[r²SCAN+rVV10] ZnSb (Imm2, no. 44): Zn-site V_zz = 5.35 ×10²¹ V/m², η_Q(Zn) = 0.41, Zn quadrupolar coupling constant C_Q (absolute value) = 15.8 MHz, max. NQR freq. (Zn) = 4.59 MHz, Sb-site V_zz = 33.3 ×10²¹ V/m², η_Q(Sb) = 0.10
[r²SCAN+rVV10] CeLaH2Cl4 (P-6m2, no. 187): average Bader volume of La = 19.5 Å^3, average Bader volume of Ce = 19.0 Å^3, average Bader volume of H = 8.0 Å^3, average Bader volume of Cl = 30.7 Å^3
[DFT-r2SCAN] Pd8Sb2Te (C2/m, no. 12): PDOS(E_F) of palladium 4d orbitals per eV per atom of Pd = 0.27, PDOS(E_F) of antimony 5s orbitals per eV per atom of Sb = 0.065, PDOS(E_F) of antimony 5p orbitals per eV per atom of Sb = 0.40, PDOS(E_F) of tellurium 5s orbitals per eV per atom of Te = 0.079, PDOS(E_F) of tellurium 5p orbitals per eV per atom of Te = 0.51
[DFT-r2SCAN] Mg3Cs4H10 (Cmce, no. 64): K/G = 1.41, longitudinal elastic wave velocity (v_l) = 3.52 km/s, shear-wave speed c_s = 2.12 km/s, average acoustic velocity = 2.35 km/s, T_D = 264 K, κ_ph,min = 0.62 W m⁻¹ K⁻¹
[DFT-r2SCAN] RhNiCoCr (Pmmm, no. 47): imaginary part of the dielectric constant due to interband transitions at 0.5 eV = 60, imaginary part of the dielectric constant due to interband transitions at 0.75 eV = 45, imaginary part of the dielectric constant due to interband transitions at 1 eV = 44, imaginary part of the dielectric constant due to interband transitions at 1.25 eV = 45, imaginary part of the dielectric constant due to interband transitions at 1.5 eV = 43, imaginary part of the dielectric constant due to interband transitions at 2 eV = 45
[DFT-r2SCAN] Cu2SrGeS4 (P3_221, no. 154): band center ε_3p − E_VBM of occupied S states = -3.80 eV
[r²SCAN+rVV10] Ca3AsP2 (P-62m): average QTAIM charge of Ca = 1.42 e, average QTAIM charge of As = -1.40 e, average QTAIM charge of P = -1.43 e
[r²SCAN+rVV10] Bi5Y4La (Immm, no. 71): atomic volume = 32.2 Å³ per atom
[DFT-HSE06] C12H9Cl4NO (P-1, no. 2): theoretical band gap E_g = 4.47 eV
[DFT-r2SCAN] Rh6ZrMg5 (Cmmm, no. 65): ε′(633 nm) = -2.9, imaginary dielectric function ε_2(633 nm) = 17
[DFT-r2SCAN] PtCr3 (Pm-3n, no. 223): wavelength at the reflectance minimum = 560 nm, reflectivity at the bottom of the spectral dip = 51 %
[DFT-HSE06] NiZnOS (P6_3mc, no. 186): theoretical min. direct gap = 2.82 eV